SrNiPaS<sub>3</sub> (Cmcm) by r2SCAN meta-GGA => energy separation to the next valence band of the same spin 0.00 eV
Cs2PbPdCl6 (Fm-3m) by r²SCAN+rVV10 => energy separation to the next valence band of the same spin 0.58 eV